Computed values

When the (N_O + N_O) complex in hexagonal GeO2 (charge +1, spin 1/2, about C1 symmetry, nucleus: Ge with 3 O at 1.72 to 1.75 Å and 1 N at 1.96 Å, 3.04 Å from the atom with the most spin) is calculated with r²SCAN on HSE06 geometries, the quadrupole coupling eQVzz/h of ⁷³Ge is -29.7 MHz and the net spin on the atom (in its Voronoi cell) is 0.008 electrons.